DFT results

When C$_{14}$H$_{16}$Cl$_{2}$N$_{2}$O$_{6}$ (P$\bar{1}$) (+2.4% biaxial strain parallel to (100)) is calculated with HSE06+D3(BJ), the calculated direct band gap is 2.451 eV.
When Pd$_{2}$Pt$_{2}$Al (I4/mmm) (uniaxial [100] strain of +3%) is calculated with WC, the D(E) averaged from about 0.2 eV below to about 0.2 eV above E$_{F}$ is 1.014 states/eV per atom.
We ran DFT-PBEsol on Mn$_{3}$Si$_{2}$Te$_{6}$ (P$\bar{3}$1c) (remark: not the ground state) and found that its average volume per atom is 25.0 Å³ per atom.
When ZnO (F$\bar{4}$3m) (+3.38% [110]/[001] shear strain) is calculated with DFT-PBEsol (remark: doubtful), the onset of the high-absorption region (α ≥ 10/μm) is 2.219 eV.